hydroxyl-terminated wurtzite ZnO(0001) with bridging OH at a surface density of 5.6 nm⁻², surface Zn atom (bonded to 3 O, and to O of the adsorbate; 1.4 Å below the adsorbate-free surface's top heavy atom) beside the adsorbed product of the step O-SnMe(NMe2)2* + H2O → O-SnMe(NMe2)(OH)* + HNMe2 (earlier: SnMe(NMe2)3 binds at O-H and loses NMe2 as HNMe2), coverage 0.92 per nm² by r²SCAN ΔSCF on r²SCAN+rVV10 geometries (remark: its lab check passed, but had no case like this; the slab has an unscreened polarization field; the slab's own field lowers the top's lines by roughly 0.2 eV against the substrate's; its calibration, in a metal, may not carry over; the product may have lower forms) => core-level Zn 2p3/2 binding energy (from the vacuum level of the adsorbate-free surface, calibrated to one measured line) 1024.17 eV